Simulation summary

We ran r2SCAN+U shifted to the HSE06 gap on Ac2NiSnO6 [P21/c] and found that its static index of refraction (electronic only) is 2.05, its ε_∞ is 4.22, its real refractive index (589 nm) is 2.09, its optical anisotropy Δn in the long-wavelength limit is 0.017, its birefringence value (Δn) at λ = 589 nm is 0.019 and its V_d is 39.